At the rev-vdW-DF2 level, AlCpI2 adsorbed on Al/Sc-terminated Al3Sc(111) shows a shortest bond from adsorbate Al to surface Al of 2.59 Å, a shortest bond from adsorbate Al to surface Sc of 3.19 Å, a shortest bond from adsorbate C to surface Sc of 2.69 Å, a shortest bond from adsorbate I to surface Sc of 3.04 Å, a longest C-C bond length within the adsorbate of 1.46 Å and a Al-C bond length within the adsorbate of 2.09 Å.
At the rev-vdW-DF2 level, AlCp adsorbed on Al-terminated θ-CuAl2(001) shows a shortest bond from adsorbate Al to surface Al of 2.60 Å, a longest Al-C bond length within the adsorbate of 2.33 Å and a longest C-C bond length within the adsorbate of 1.43 Å.
According to rev-vdW-DF2, AlH₃ adsorbed on Al-terminated γ-TiAl(110) has a shortest bond from adsorbate Al to surface Al of 2.55 Å, a shortest bond from adsorbate Al to surface Ti of 2.76 Å, a shortest bond from adsorbate H to surface Al of 1.71 Å, a shortest bond from adsorbate H to surface Ti of 1.88 Å and a longest Al-H bond length within the adsorbate of 1.92 Å.